Computed values

Crystal; Symmetry; Case; Theory; Mean atomic volume [Å^3/atom]
SnPb4Te5; C2/m, no. 12; -0.5% biaxial strain parallel to (100); MACE-MPA-0 (machine-learned potential); 34.7